Formula; Method; Bulk modulus K [GPa]; experiment
zinc-blende HgTe; r²SCAN+rVV10; 43; bulk modulus 44 GPa (zincblende)